DFT results

At the TASK level, an As dangling bond (backed by one Al, one Ga and one In) with added S near the interface of Al2O3 on As-terminated In0.5Ga0.5As(001) (0.8 Å from interface 2 on the In0.5Ga0.5As side, bottom As-terminated In0.5Ga0.5As(001) surface in contact with Al2O3) (remark: one site in one model; one charge is only metastable; a lower structure may be missing; the passivant also bonds to other atoms; the same calculation in HSE06 missed its lab check) shows a trap energy E_T − E_V for the +1/0 transition, with respect to the In0.5Ga0.5As valence band of -0.13 eV.
At the TASK level, V_P near the interface of pseudomorphic In0.5Ga0.5As on InP(001) (InP side of interface 1, depth 2.3 Å, 4 In first neighbours) (remark: one site in one model; a metastable level in HSE06; the same calculation in HSE06 missed its lab check) shows a trap energy E_T − E_V for the +1/0 transition, with respect to the In0.5Ga0.5As valence band of 0.54 eV and a trap energy E_T − E_V for the 0/-1 transition, with respect to the In0.5Ga0.5As valence band of 0.38 eV.